Computed values

The reaction O-H* + Hf(NMe2)4 → O-Hf(NMe2)3* + HNMe2 (Hf(NMe2)4 = tetrakis(dimethylamido)hafnium) on monoclinic HfO₂(001) after amination to coverages of 3.8 nm⁻² bridging NH₂ and 3.8 nm⁻² bridging OH (at a gas pressure of 10 Pa, in a 1.06 nm² simulation cell) was studied in transition-state theory on ωB97M-V//r2SCAN+rVV10 (remark: r2SCAN+rVV10 missed its lab check on sticking probabilities; a lower path may exist; crowded by its periodic images; the slab has a lower form), where its common logarithm of the net per-site reaction rate in s⁻¹ at 150 °C, competition from other reactions ignored equals 4.1, its common logarithm of the net per-site reaction rate in s⁻¹ at 250 °C, competition from other reactions ignored equals 4.1, its common logarithm of the net per-site reaction rate in s⁻¹ at 350 °C, competition from other reactions ignored equals 4.0 and its common logarithm of the net per-site reaction rate in s⁻¹ at 450 °C, competition from other reactions ignored equals 3.6.

The reaction O-H* + Ru(acac)3 → O-Ru(acac)2* + Hacac (Ru(acac)3 = tris(acetylacetonato)ruthenium) at a full inhibitor layer of (dimethylamino)trimethylsilane (bound by SiMe3(NMe2) + H* → SiC3H9* + C2H7N; 2.8 per nm²), less one molecule per cell, on a-SiO₂ slab with 4.1 surface OH per nm² (at a gas pressure of 10 Pa, in a 1.45 nm² simulation cell) was studied in transition-state theory on HSE06-D3(BJ)//r2SCAN+rVV10 (remark: not checked against measurements; crowded by its periodic images; from a constrained structure, not a true saddle; one patch of a glass that a learned potential made; the slab has a lower form; the top may be a constrained point on the way into the layer; with estimated vibrations), where its common logarithm of the net per-site reaction rate in s⁻¹ at 150 °C, competition from other reactions ignored equals -17.5, its common logarithm of the net per-site reaction rate in s⁻¹ at 250 °C, competition from other reactions ignored equals -15.0 and its common logarithm of the net per-site reaction rate in s⁻¹ at 350 °C, competition from other reactions ignored equals -13.3.